GW (G₀W₀@PBE) gives Na4BaS2Br2 [P4/mmm, #123] a calculated E_g (direct) of 3.927 eV.